- Ta4Cr intermetallic, (100) thin film, about 7 Å thick ({210} on the underlying cubic axes), with V for the outermost Ta: r2SCAN meta-GGA average DOS within approximately ±0.2 eV of the Fermi level 1.045 states/eV per atom, spin polarization near EF -9.52 %
- Mo2Rh2Pt5 intermetallic (C2/m), (001) slab, 15.6 Å film: DFT (PBEsol) average DOS within approximately ±0.2 eV of the Fermi level 1.085 states/eV per atom
- La3RhIn3Sn2 (P-62m), (10-10) surface, 13.3 Å film: HSE06 hybrid DFT average DOS within approximately ±0.2 eV of the Fermi level 0.397 states/eV per atom
- PtNi5 intermetallic (P-3m1): HSE06 hybrid DFT average DOS within approximately ±0.2 eV of the Fermi level 0.292 states/eV per atom, spin polarization near EF -23.46 %, maximum site-projected spin moment 1.119 μB
- Nb2Co7 (C2/m): DFT (PBEsol) average DOS within approximately ±0.2 eV of the Fermi level 1.464 states/eV per atom, spin polarization near EF -46.66 %, Hill shear modulus 90.07 GPa, modulus of elasticity (Hill average) 239.6 GPa, maximum site-projected spin moment 0.999 μB, ν (Hill average) 0.330
- ordered HfAs0.5P0.5 (R3m), (11-20) slab, 10.9 Å film: r²SCAN+SOC average DOS within approximately ±0.2 eV of the Fermi level 0.450 states/eV per atom
- Y2ZrRh3 (P-3m1), (10-10) surface, 12.2 Å film: DFT (PBEsol) average DOS within approximately ±0.2 eV of the Fermi level 0.605 states/eV per atom
- Mn2Ge (manganese germanide), (10-10) thin film, about 14 Å thick, with Ti for the outermost Mn: r2SCAN meta-GGA (remark: doubtful) average DOS within approximately ±0.2 eV of the Fermi level 0.522 states/eV per atom, spin polarization near EF -9.26 %, maximum site-projected spin moment 3.395 μB
- CoCuIn3 (P3m1), (11-20) surface, 4.4 Å film: DFT (PBEsol) (remark: doubtful) average DOS within approximately ±0.2 eV of the Fermi level 0.777 states/eV per atom
- Zr2NbAg intermetallic, (110) thin film, about 7 Å thick, with Li for the outermost Ag: DFT-LDA average DOS within approximately ±0.2 eV of the Fermi level 1.337 states/eV per atom
- ThCr2Si2-type SrRh2As2, (101) slab, 19.1 Å film: DFT (PBEsol) average DOS within approximately ±0.2 eV of the Fermi level 0.504 states/eV per atom
- Ti5In2Sn (I4/mmm), (100) surface, 8.3 Å film: HSE06 hybrid DFT average DOS within approximately ±0.2 eV of the Fermi level 0.768 states/eV per atom